{"compound": "triclinic Na2Hg2O4", "space_group": "P-1", "method": "G₀W₀@r2SCAN", "smallest direct quasiparticle gap from G0W0 on top of r2SCAN [eV]": 1.88, "ΔEg (direct minus fundamental, G0W0 from r²SCAN) [eV]": 0.00}
{"compound": "triclinic Ti2K4NH2OF15", "space_group": "P1", "method": "G₀W₀@r2SCAN", "smallest direct quasiparticle gap from G0W0 on top of r2SCAN [eV]": 7.20, "ΔEg (direct minus fundamental, G0W0 from r²SCAN) [eV]": 0.02}